Compound	Space group	Case	Functional	Remark	Result
NbN	P-6m2	Bi_N center, chemical potentials bounded by the elemental phases or spontaneous vacancy formation, competing compounds not considered	DFT (r2SCAN)	not checked against measurements	solution energy (Nb-rich, Bi from bulk Bi) 10.13 eV; solution energy (N-rich, Bi from bulk Bi) 12.79 eV
bare w-ZnO(10-10)	-	F atom (in F4W; bonded to W, and to Zn of the surface) of the adsorbed product of the step WF5* → WF4* + F* (earlier: WF6 dissociates at its bond to F), adsorbed at an areal density of 0.75/nm²	r²SCAN on r²SCAN+rVV10 geometries	the product may have lower forms; less sure, as electrons probably drifted into a level that the hole pulls down	Bader charge of F (with the core hole, counting its charge) -0.01 e; adsorbate's gain of Bader electrons with the core hole (which overstates the charge transfer) 0.31
Cl/GaAs(110) with 11.8 Cl atoms nm⁻² adsorbed on the originally clean surface	-	removal of one surface atom as AsCl3(g), 1.35 nm² supercell	r²SCAN+rVV10	not checked against measurements; a rebuilt layer, which a real surface needn't reach; an upper bound	removal energy (at the easiest site found, with any ligands taken from the surface) 2.93 eV
AlNb3	Pm-3n	freestanding (100) thin film (t = 1.5 nm), 11 atomic layers thick, with two Al/Nb-terminated surfaces	RPBE on rescaled r²SCAN geometries	functionals differ widely on its moments	density of states at the Fermi level 1.36 states/(eV atom)